Computed values

P63/mmc TiSe(10-10) on I-42d AgAlSe2(110); r2SCAN+rVV10; shortest nearest-neighbor distance across the interface: 2.42 angstrom; interface dipole (ID): -0.362 eV